First-principles data

When single strontium adatom on suspended monolayer TaS2 (1H polytype) without defects is calculated with r2SCAN+rVV10 on rev-vdW-DF2 geometries (remark: not checked against measurements; noisy, as this method makes the sheet falsely magnetic), the ΔE‡ for passage through the sheet, relative to the landing site is 6.80 eV.
We ran GGA-PBEsol on rutile TiO2 with 4 Al for Ti and 2 O vacancies in 12 formula units (one quasi-random cell, stress-free, space group Pm) (remark: not checked against measurements) and found that its wavenumber of the lowest-lying optic mode at the Brillouin-zone centre (34-atom cell, no LO–TO splitting) is 53 cm^-1 and its highest optical phonon frequency at q = 0 (34-atom cell, no non-analytical correction) is 829 cm^-1.
When the gas-phase dissociative ionization e⁻ + GeEt2Cl2 → GeEtCl2⁺ + C2H5 + 2 e⁻ is calculated with r2SCAN-D4//ωB97X-D3(BJ) (remark: not checked against measurements), the thermodynamic threshold (T = 0 K) is 10.49 eV.
We ran PBE0-D3(BJ)//ωB97X-D3(BJ) on MgH⁺ formation from gas-phase MgHCl (e⁻ + MgHCl → MgH⁺ + Cl + 2e⁻) (remark: not checked against measurements) and found that its thermodynamic threshold (T = 0 K) is 11.81 eV.
We ran r²SCAN on the 60° perfect dislocation in GaSb [F-43m] (Burgers vector 1/2⟨110⟩, line along ⟨110⟩, glide plane (111), core structure: glide set, with a 5/7 ring and a single period, dipole array with cores 21 Å apart) (remark: not checked against measurements) and found that its length of the most compressed Ga-Sb bond, Sb core is 2.58 Å, its max. Ga-Sb bond length, Sb core is 2.86 Å and its Sb–Sb bond distance in the Sb core is 2.86 Å.
When an O atom (neighbours Ga at 1.91 Å (which has 3 O), Zn at 2.02 Å (4 O), Zn at 2.07 Å (4 O), Zn at 2.08 Å (4 O); 2.74 Å from the defect) at an O vacancy (charge 0; the missing O was bonded to 2 Ga and 1 Zn; nearest metals Ga at 1.4 Å, Ga at 1.5 Å, Zn at 2.8 Å, In at 2.9 Å and In at 3.4 Å) in a-InGaZnO4 (broadening width 1 eV, energies corrected to reproduce the experimental peak in ZnO) is calculated with LAK with a full core hole on r2SCAN geometries (remark: such values missed their lab check; a learned potential made the glass; includes a lasting rearrangement of the glass), the X-ray absorption onset E_onset at the O K edge (0.25 Mb criterion) is 531.98 eV, the centroid energy of the O K-edge absorption spectrum between 528 and 548 eV is 538.48 eV, the O K-edge XANES peak energy (peak 1 of 3) is 534.0 eV, the photon energy of O K-edge absorption peak 2 of 3 is 537.4 eV and the hν at O K-edge XAS peak 3 of 3 is 546.1 eV.
We ran RPBE//r2SCAN+rVV10 on the removal of one surface atom as MoCl5(g) on Cl-adsorbed Mo(110) (θ = 14.3 Cl/nm², initially adsorbate-free surface) (0.84 nm² supercell) (remark: not checked against measurements; a rebuilt layer, which a real surface needn't reach; an upper bound) and found that its E_rem, lowest value among the sites found, any ligands sourced from the surface is -1.11 eV.
We ran LC-ωPBE-D3(BJ)/SMD//B3LYP-D4 on the aqueous reaction HF + SiCl(OSiH3)3 → SiFCl(OSiH3)2 + SiH3(OH) (undissociated molecules at 1 mol/L in pure water, no explicit solvent) (remark: checked against only a few measurements; the continuum hydrates HF too weakly) and found that its reaction Gibbs energy ΔrG at 25 °C is -15.2 kJ/mol.
When the N_O defect in a-In-Ga-O (In/Ga = 1/1) (O site with Ga–O = 1.83 Å and In–O = 2.11, 2.16 Å before defect formation) is calculated with HSE (remark: a learned potential made the glass; not checked against measurements, and a related check on crystals missed; the RPA puts such levels lower in energy; one site in one model), the transition level (-/+) below Ec is 0.79 eV.
We ran ωB97M-V//ωB97X-D3(BJ) on dissociative electron capture by gaseous PI2 to give PI⁻ and atomic iodine (remark: not checked against measurements) and found that its thermodynamic threshold (T = 0 K) is 0.49 eV.
When the gas-phase reaction WF6 + SiH(OSiH3)3 → W(Si(OSiH3)3)F5 + HF (second reactant: a molecular model of a hydride; surface modeled: silica) is calculated with transition-state theory with Eckart tunneling on PBE0-D3(BJ)//ωB97X-D3(BJ) (remark: not checked against measurements), the log10 k at 100 °C (high-pressure limit, k in cm³ molecule⁻¹ s⁻¹) is -42.8, the log10 k at 200 °C (high-pressure limit, k in cm³ molecule⁻¹ s⁻¹) is -36.9, the log10 k at 300 °C (high-pressure limit, k in cm³ molecule⁻¹ s⁻¹) is -33.0 and the log10 k at 400 °C (high-pressure limit, k in cm³ molecule⁻¹ s⁻¹) is -30.2.
When an O atom (bonded to 4 Zn; 2.91 Å from the defect) at an O vacancy holding one H (charge -1; as H on metal; the missing O was bonded to 2 Ga and 1 Zn; nearest metals Ga at 1.8 Å, Zn at 1.9 Å, Ga at 2.7 Å, Ga at 3.1 Å and Ga at 3.4 Å) in non-crystalline In–Ga–Zn oxide with [In]:[Ga]:[Zn] = 1:1:4 is calculated with r²SCAN (remark: such values missed their lab check; a learned potential made the glass; it may ionize in a larger cell; metals trap two of the electrons, and in HSE06 such forms are almost never as stable as charge +1), the ¹⁷O quadrupole coupling constant (C_Q) is -2.23 MHz and the quadrupolar asymmetry parameter ηQ is 0.39.
When Al(CH3)BrCl* → AlBrCl* + CH3* on Al/Sc-terminated Al3Sc(111) is calculated with rev-vdW-DF2 (remark: this method puts whole depositions too far uphill), the energy of reaction with all species adsorbed separately is 0.34 eV.
When one V atom on free-standing monolayer 1H-MoS2 with a vacancy of one Mo and three of its S neighbours (cut from the upper face) (at the transition state for passing through) is calculated with r2SCAN+rVV10 (remark: the top is a crossing of two electronic states), the energy required to deform the sheet is 0.99 eV.
When an O atom (bonded to 3 In at 2.07 to 2.14 Å) in non-crystalline In–Ga–Zn oxide with [In]:[Ga]:[Zn] = 3:1:2 (defect-free quenched configuration #4) is calculated with r2SCAN with semicore states (remark: such values missed their lab check; a learned potential made the glass), the ¹⁷O quadrupole coupling constant (C_Q) is 2.64 MHz.
We ran CCSD(T) with measured sublimation enthalpies on the reaction Ir(cod)Cp(g) + 13 (CH3)2NNH2(g) → Ir(s) + 13 CH3NCH2(g) + 13 HCN(g) + 43/2 H2(g) (cod: 1,5-cyclooctadiene) and found that its enthalpy change of the reaction at 298 K is 15.30 eV.